r2SCAN+U predicts that Cu2CoScO5 [P2_1] has a heat of formation of -1.74 eV per atom.
DFT-r2SCAN predicts that Ti10NbW2MoN14 [P1] has a cell volume per atom of 9.7 Å³ per atom.
r2SCAN+U predicts that SrFe2SiO5 [C2/c] has a net magnetization of 0.00 μB/atom.
DFT-r2SCAN predicts that Hf4W7Tc3Zn2 [P4/mmm] has a net magnetization of 0.00 μB/atom.
DFT-r2SCAN gives the (100) surface of Y2CrZrO6 [P21/c] a surface energy per unit area of 1.22 J/m^2.
r2SCAN+DMFT at 600 K with a fixed double counting predicts that Mn2Fe2AlB4 [Immm] (double counting: fixed, bands: r2scan, kelvin: 600) has a minimum of the magnetic-ion character at the VBM and at the CBM (DMFT, 0 if gapless or if the gap is set by a wide band) of 0.00 %.
r2SCAN+rVV10 gives Pb2HfO4 [Pbam] an incompressibility of 48 GPa.
r2SCAN+rVV10 gives Gd2SnO4 [Immm] a net magnetization of 0.00 μB/atom.
DFT-r2SCAN gives Mn2Cu [Fmmm] a heat of formation of -0.01 eV per atom.
DFT-r2SCAN predicts that BaFeSn [P6_3/mmc] has a cell volume per atom of 31.9 Å³ per atom.
r2SCAN+U predicts that BiNi2ScO6 [Pmc2_1] has a heat of formation of -1.76 eV per atom.
DFT-PBEsol gives Ti3Mo [Immm] a net magnetization of 0.00 μB/atom.